Compound & System & Functional & Remark & Result \\
\hline
an O vacancy with added NH near the interface of amorphous Al2O3 on amorphous InGaZnO4 & 0.7 Å into the amorphous InGaZnO4 from interface 2 & HSE06 hybrid DFT & one site in one model; a lower structure may be missing; the passivant doesn't stay bonded at the defect; includes a wider rearrangement of the stack; not checked against measurements & binding energy (positive if bound) relative to a free NH radical, charge +2 before and after 2.55 eV; E$_b$(NH) (free-radical reference, E$_F$ at mid-gap of a-InGaZnO$_4$, positive if bound) 2.55 eV \\
oxygen vacancy after NH addition in the near-interface region of an all-amorphous SiO$_2$-on-InGaZnO$_4$ stack (model #2) & a-InGaZnO$_4$ side of interface 1, d = 0.5 Å & r2SCAN meta-GGA & one site in one model; includes a wider rearrangement of the stack; a lower structure may be missing; the passivant doesn't stay bonded at the defect; not checked against measurements & binding energy (positive if bound) relative to a free NH radical, charge +2 before and after 1.90 eV \\